DFT results

Compound & System & Method & Remark & Al 2p3/2 XPS peak position on a binding-energy scale zeroed at the adsorbate-free surface's vacuum level and calibrated with one measured line [eV] \\
\hline
bare α-Al2O3(0001) & surface Al atom (bonded to 3 O, and to C of the adsorbate; 0.3 Å above the adsorbate-free surface's top heavy atom) beside reacted AlMe2(OiPr) (split into C4H10AlO (on Al and O) and CH3 (on Al)), coverage 0.73 per nm² & HSE06 ΔSCF on r2SCAN+rVV10 geometries & its lab check passed, but had no case like this; its calibration, in a metal, may not carry over; other products may be lower & 79.22 \\